amorphous TiO₂ network, reaction Ti-O + NH3 → Ti-NH2 + H-O of one molecule with one Ti-O bond, at one 1.92 Å bond picked as typical, with the attacked Ti bonded to 6 O, and the leaving O to 3 Ti at angles of 97° and 155° to the bond, at the transition state | r2SCAN+rVV10 (remark: a learned potential made the glass; other bonds change too; the attacked bond doesn't fully break) | net Bader charge of the titanium atom under attack 2.29 e | AIM charge on the departing oxygen atom -1.16 e | AIM charge on the nitrogen atom from the reactant molecule -1.41 e | Bader charge on the transferred H atom 0.56 e